{"compound": "Ti₂CN", "space_group": "I4₁/amd", "system": "Bi incorporated on the Ti sublattice, an ordered alloy", "method": "optB86b-vdW on r2SCAN geometries", "remark": "not checked against measurements", "dissolution energy of Bi with elemental bulk Bi and Ti as reference states [eV]": 9.28}
{"compound": "Ta₄N₅ (tantalum nitride)", "space_group": "I4/m", "system": "Ge incorporated on the N sublattice, the lowest of the inequivalent sites, rich limits set by the pure elements or spontaneous vacancies, ignoring other compounds", "method": "optB86b-vdW on r2SCAN geometries", "remark": "not checked against measurements", "dissolution energy of Ge from bulk Ge (Ta-rich) [eV]": 3.17, "dissolution energy of Ge from bulk Ge (N-rich) [eV]": 5.21}
{"compound": "molybdenum disilicide", "space_group": "I4/mmm", "system": "Cd interstitial", "method": "optB86b-vdW on r2SCAN geometries", "remark": "not checked against measurements; may not be converged with the cell's size; a lower, disordered structure isn't counted; it pushes an atom of Si off its site", "solution energy of Cd relative to bulk Cd [eV]": 6.94}
{"compound": "interstitial metal atom, Hf, in a-SiN:H with hydrogen concentration of 20 at.%", "system": "charge +4, Fermi level at mid-gap, mean over cells' lowest sites", "method": "r2SCAN+rVV10 on r2SCAN geometries", "remark": "not checked against measurements; the glass is a bond-switching model", "solution energy referenced to bulk Hf [eV]": 3.95, "incorporation energy relative to an isolated Hf atom [eV]": -2.74}